rhombohedral silver orthoborate [R-3c] was studied in r2SCAN, where its Pugh's ductility index (B/G) equals 6.95, its longitudinal sound velocity equals 3.76 km s⁻¹, its shear wave velocity equals 1.31 km s⁻¹, its average elastic wave velocity vm equals 1.49 km s⁻¹, its T_Debye equals 185 K and its minimum phonon thermal conductivity equals 0.62 W m⁻¹ K⁻¹.

Within r2SCAN+rVV10, TlSn2Br5 [I4/mcm] is found to have an EFG Vzz (Tl) of 1.49 ×10²¹ V/m², an EFG asymmetry (Tl) of 0.00, an EFG Vzz (Sn) of 11.5 ×10²¹ V/m² and an EFG asymmetry (Sn) of 0.69.

Within r2SCAN, cubic Mg3Ni6Si2 [Im-3m] is found to have a L* (CIELAB colour) of 81, an a* value of 2, a color parameter b* of 2 and a CIELAB chroma of 3.

Within r2SCAN+rVV10 shifted to the HSE06 gap, P4N4Cl8 (K form) is found to have a direct absorption edge (α = 1 μm⁻¹) of 6.01 eV, a calculated absorption onset relative to the band gap of 0.57 eV, a direct absorption edge (α = 10 μm⁻¹) of 6.42 eV, a 589 nm absorption coefficient due to k-conserving transitions of 0.00 per μm and a limiting efficiency of a 0.5-micrometre-thick solar cell based on the direct absorption spectrum of 0.0 %.

monoclinic Ir3GeB [P2_1/m] was studied in r2SCAN, where its cell volume per atom equals 13.1 Å3/atom.

Within r2SCAN, cubic Cu7P [Fm-3m] is found to have a NN Cu–Cu separation of 2.54 Å and a shortest Cu–P bond length of 2.54 Å.

Within r2SCAN, hexagonal Ba2Rh12Si7 [P-6] is found to have an interband imaginary permittivity ε″ at 3 eV of 12 and an interband imaginary permittivity ε″ at 5 eV of 6.2.

Within r2SCAN+U, monoclinic KCr2ThO8 [C2] is found to have a cell volume per atom of 18.4 Å3/atom.

orthorhombic HgPbP14 [Pnma] was studied in r2SCAN, where its m*_DOS (electrons) equals 2.9 m_0, its electron effective density of states (Nc) at room temperature equals 1.2e+20 cm^-3, its gap to the next-higher conduction band equals 0.00 eV, its hole mass equals 1.2 m_0, its valence band DOS mass equals 1.6 m_0 and its effective density of states in the valence band at room temperature equals 5.2e+19 cm^-3.

Within r2SCAN+U, tetragonal Rb2CoF4 [I4/mmm] is found to have a shortest Co–F bond length of 2.03 Å and a shortest Rb–F bond length of 2.83 Å.

Within r2SCAN, rhombohedral Sr6La2Al5Ta3O24 [R-3m] is found to have a basal-plane hole effective mass of 1.9 m_0.

Within r2SCAN+rVV10, CsCuCrTeSe2 [P21/m] is found to have a magnetic moment of 0.45 μ_B/atom.